BiInS2 (space group No. 12), pressurized to 3 GPa | HSE | theoretical band gap 0.00 eV
GaInLa3Pt3Sn (space group No. 6), under biaxial strain of -4.5% in the (100) plane, other dimensions fixed | HSE | theoretical band gap 0.00 eV